Computed values

binary-encounter-Bethe (BEB) theory on G0W0 levels//ωB97X-D3(BJ) predicts that gaseous SO (name: sulfur monoxide) (remark: not checked against measurements) has an electron energy at the peak of the ionization cross section of 80 eV.
binary-encounter-Bethe (BEB) theory on G0W0 levels//ωB97X-D3(BJ) predicts that gaseous SbCl3(NH3) (name: amminetrichloroantimony) (remark: not checked against measurements) has an electron energy at the peak of the ionization cross section of 66 eV.
binary-encounter-Bethe (BEB) theory on G0W0 levels//ωB97X-D3(BJ) gives gaseous SbOBr3 (name: tribromooxoantimony) (remark: not checked against measurements) an electron energy at the peak of the ionization cross section of 66 eV.
binary-encounter-Bethe (BEB) theory on G0W0 levels//ωB97X-D3(BJ) predicts that gaseous Si(OMe)3(StBu) (name: (tert-butanethiolato)trimethoxysilane) (remark: not checked against measurements) has an electron energy at the peak of the ionization cross section of 76 eV.
binary-encounter-Bethe (BEB) theory on G0W0 levels//ωB97X-D3(BJ) gives gaseous N2H (name: diazenyl radical) (remark: not checked against measurements) an electron energy at the peak of the ionization cross section of 88 eV.
binary-encounter-Bethe (BEB) theory on G0W0 levels//ωB97X-D3(BJ) predicts that gaseous GeH2(SMe2) (name: (dimethyl sulfide)dihydridogermanium) (remark: not checked against measurements) has an electron energy at the peak of the ionization cross section of 60 eV.
binary-encounter-Bethe (BEB) theory on G0W0 levels//ωB97X-D3(BJ) predicts that gaseous FNO2 (name: nitryl fluoride) (remark: not checked against measurements) has an electron energy at the peak of the ionization cross section of 110 eV.
binary-encounter-Bethe (BEB) theory on G0W0 levels//ωB97X-D3(BJ) gives gaseous Si(GeH3)F3 (name: trifluoro(germyl)silane) (remark: not checked against measurements) an electron energy at the peak of the ionization cross section of 87 eV.